Calculated properties

Q: What does r2SCAN with half a core hole give for the mean spectrum of 8 random O atoms in low-density amorphous InGaZnO4 (5.24 g/cm³) (quenched structure 1, no defects, broadening of 1 eV, energy axis shifted so the ZnO peak matches experiment) (remark: not checked against measurements; a learned potential made the glass)?
A: The O K-edge XANES peak height (absolute cross section, peak 1 of 2) is 0.94 Mb and the O K-edge absorption cross section at the 2nd of 2 peaks is 0.90 Mb.